MnFePtNi9 [P4mm], -3.6% biaxial strain in the (001) plane, other dimensions held by SevenNet-l3i5 (machine-learned potential) => strain energy 43.60 meV/atom, mean in-plane stress (negative in compression) -18.73 GPa
Cu1 Ga4 Ir3 La2 [P-4m2] by DFT (PBEsol) (remark: without LO-TO splitting) => highest-frequency Γ mode without LO–TO splitting 231 cm-1